* PbSnGe2 (P-4m2, #115): optB86b-vdW E_f 0.17 eV per atom
* marcasite-type RuTe2 (Pnnm): PET-OMat-S (machine-learned potential) E_f -0.32 eV per atom [measured: RuTe2 (pyrite type, Pa-3): formation enthalpy -179 kJ/mol, or -0.618 eV/atom (298 K)]
* BaAuBi (P63/mmc, #194): MACE-MPA-0 (machine-learned potential) E_f -0.80 eV per atom
* ordered Hf0.25Ti0.75N (P-6m2, #187): DFT (PBEsol) E_f -1.84 eV per atom
* ErFe9Ge2 (I41/amd, #141): DFT (PBE) E_f -0.12 eV per atom
* rock-salt RbI (Fm-3m): LAK E_f -1.86 eV per atom [measured: formation enthalpy -328 kJ/mol (298 K)]
* LaGaB2O6 (R3): MACE-MPA-0+D3(BJ) (machine-learned potential) E_f -2.76 eV per atom
* Ga3SbTe6 (R3m, #160): PET-MAD-S 1.6 (machine-learned potential) (remark: doubtful: it includes the strain energy of another functional's geometry) E_f -0.19 eV per atom
* magnesium oxide (MgO) (Pm-3n, #223): DFT-LDA E_f -2.82 eV per atom [measured: MgO (Fm-3m): formation enthalpy -601.7 kJ/mol (298.15 K, coarse-grained)]
* YAg2Al3 (P6/mmm, #191): PET-OMat-S (machine-learned potential) E_f -0.30 eV per atom
* SbB4As5 (R3m, #160): SevenNet-l3i5 (machine-learned potential) E_f 0.05 eV per atom
* CaPbTe2 (P4/mmm, #123): PET-OMAD-S (machine-learned potential) E_f -1.01 eV per atom
* Hg3S2Se (C2, #5): PBE+D3 E_f -0.20 eV per atom
* WTaS4 (P-3m1, #164): r2SCAN meta-GGA (remark: doubtful: it includes the strain energy of another functional's geometry) E_f -1.02 eV per atom
* IrOTe (P3m1, #156): DFT (PBE) E_f 0.04 eV per atom
* In5GaTe2Se4 (P3m1, #156): PBE+D3(BJ) E_f -0.39 eV per atom